8-formula-unit perovskite BaTiO<sub>3</sub> supercell with 1 K for Ba and 1 Ta for Ti, one quasi-random cell, stress-free, space group Cm, pseudocubic axes a ≤ b ≤ c, single domain at 0 K and fixed strain | DFT (PBEsol) (remark: the same calculation in r2SCAN+rVV10 missed its lab check; the cell is polar, so this may be a frozen ferroelectric's response) | lowest principal static dielectric constant 39.3 | intermediate principal static dielectric constant 61.8 | largest principal component of the total (electronic + ionic) static dielectric tensor 64.4
perovskite SrTiO<sub>3</sub> with 2 Sr replaced by Na and 2 Ti by Ta in a supercell of 8 formula units, one quasi-random cell, stress-free, space group Cm, pseudocubic axes a ≤ b ≤ c, single domain at 0 K and fixed strain | r2SCAN+rVV10 with PBEsol's Born charges and ε∞ (remark: this method missed its lab check; a very soft mode makes the permittivity uncertain along one axis; the cell is polar, so this may be a frozen ferroelectric's response; its force constants are noisier than usual; omits the quantum motion that keeps real SrTiO3 non-polar) | lowest principal static dielectric constant 60.5 | intermediate principal static dielectric constant 81.9 | largest principal component of the total (electronic + ionic) static dielectric tensor 129
(001) superlattice composed of the perovskites SrTiO<sub>3</sub> and SrZrO<sub>3</sub>, 2 and 2 cation planes in turn, stress-free, space group Pmc21, pseudocubic axes a ≤ b, single domain at 0 K and fixed strain | DFT (PBEsol) (remark: the same calculation in r2SCAN+rVV10 missed its lab check; the cell is polar, so this may be a frozen ferroelectric's response; omits the quantum motion that keeps real SrTiO3 non-polar) | lowest principal static dielectric constant 33.6 | intermediate principal static dielectric constant 40.5 | largest principal component of the total (electronic + ionic) static dielectric tensor 56.3
perovskite SrTiO3 with 4 Ca for Sr and 4 Zr for Ti in 8 formula units, one quasi-random cell, stress-free, space group P1, pseudocubic axes a ≤ b ≤ c, single domain at 0 K and fixed strain | r2SCAN+rVV10 with PBEsol's Born charges and ε∞ (remark: this method missed its lab check; the perovskite cell's tilts and polarity may come from its cation order; the cell is polar, so this may be a frozen ferroelectric's response; omits the quantum motion that keeps real SrTiO3 non-polar) | lowest principal static dielectric constant 51.2 | intermediate principal static dielectric constant 54.4 | largest principal component of the total (electronic + ionic) static dielectric tensor 107
(111) superlattice composed of the perovskites SrZrO<sub>3</sub> and BaZrO<sub>3</sub>, 3 and 1 cation planes in turn, stress-free, space group P21, pseudocubic axes a ≤ b ≤ c, single domain at 0 K and fixed strain | DFT (LDA) (remark: not checked against measurements; the cell is polar, so this may be a frozen ferroelectric's response) | lowest principal static dielectric constant 31.6 | intermediate principal static dielectric constant 36.8 | largest principal component of the total (electronic + ionic) static dielectric tensor 37.6
rutile cell of 16 TiO<sub>2</sub> formula units with substitution of 1 Dy for Ti and 1 F for O, lowest arrangement found, stress-free, space group Cm, the ideal rutile cell's axes a ≤ b, single domain at 0 K and fixed strain | r2SCAN+rVV10 with PBEsol's Born charges and ε∞ (remark: this method missed its lab check; the rutile cell can't hold a distortion that may lower it; the cell is polar, so this may be a frozen ferroelectric's response; undoped rutile TiO2 comes out much too soft) | lowest principal static dielectric constant 45.8 | intermediate principal static dielectric constant 232 | largest principal component of the total (electronic + ionic) static dielectric tensor 238
(111) MgO/ZnO superlattice in the rock-salt structure, 2 and 2 cation planes in turn, stress-free, space group R-3m, pseudocubic axes a ≤ b ≤ c, single domain at 0 K and fixed strain | r2SCAN+rVV10 with PBEsol's Born charges and ε∞ (remark: not checked against measurements; r2SCAN+rVV10 misses the rise in permittivity seen in real (Be,Mg)O films) | lowest principal static dielectric constant 13.4 | intermediate principal static dielectric constant 15.5 | largest principal component of the total (electronic + ionic) static dielectric tensor 15.5
rock-salt SrO supercell with 1 of its 16 Sr atoms replaced by Be, stress-free, space group R3m, pseudocubic axes a ≤ b ≤ c, single domain at 0 K and fixed strain | DFT (PBEsol) (remark: the same calculation in r2SCAN+rVV10 missed its lab check) | lowest principal static dielectric constant 17.0 | intermediate principal static dielectric constant 17.9 | largest principal component of the total (electronic + ionic) static dielectric tensor 17.9
perovskite SrTiO3 with 4 Ba for Sr in 8 formula units, one quasi-random cell, (111) film clamped to the lattice of SrRuO3, space group Cc, pseudocubic axes a ≤ b ≤ c, single domain at 0 K and fixed strain | r2SCAN+rVV10 with PBEsol's Born charges and ε∞ (remark: this method missed its lab check; functionals disagree over twofold along one direction; for one orientation of the dopants; the cell is polar, so this may be a frozen ferroelectric's response; omits the quantum motion that keeps real SrTiO3 non-polar) | lowest principal static dielectric constant 87.7 | intermediate principal static dielectric constant 144 | largest principal component of the total (electronic + ionic) static dielectric tensor 146
oxygen-deficient Sr-doped rutile TiO<sub>2</sub> (1 Ti-site Sr and 1 O vacancy in 12 f.u.), lowest arrangement found, stress-free, space group P1, the ideal rutile cell's axes a ≤ b, single domain at 0 K and fixed strain | r2SCAN+rVV10 with PBEsol's Born charges and ε∞ (remark: this method missed its lab check; the rutile cell is probably only metastable; the rutile cell is partly reconstructed; the rutile cell can't hold a distortion that may lower it; the cell is polar, so this may be a frozen ferroelectric's response; undoped rutile TiO2 comes out much too soft) | lowest principal static dielectric constant 55.5 | intermediate principal static dielectric constant 60.6 | largest principal component of the total (electronic + ionic) static dielectric tensor 68.7
rutile TiO2 with 1 Lu for Ti and 1 interstitial H in 16 formula units, lowest arrangement found, stress-free, space group P1, the ideal rutile cell's axes a ≤ b, single domain at 0 K and fixed strain | r2SCAN+rVV10 with PBEsol's Born charges and ε∞ (remark: this method missed its lab check; the rutile cell can't hold a distortion that may lower it; the cell is polar, so this may be a frozen ferroelectric's response; undoped rutile TiO2 comes out much too soft) | lowest principal static dielectric constant 149 | intermediate principal static dielectric constant 189 | largest principal component of the total (electronic + ionic) static dielectric tensor 315
rutile TiO<sub>2</sub> supercell (16 formula units) containing 1 interstitial Li plus 1 La substituting for Ti, lowest arrangement found, stress-free, space group P1, the ideal rutile cell's axes a ≤ b, single domain at 0 K and fixed strain | DFT (LDA) (remark: the same calculation in r2SCAN+rVV10 missed its lab check; the rutile cell is partly reconstructed; the rutile cell can't hold a distortion that may lower it; undoped rutile TiO2 comes out much too soft) | lowest principal static dielectric constant 93.5 | intermediate principal static dielectric constant 96.8 | largest principal component of the total (electronic + ionic) static dielectric tensor 196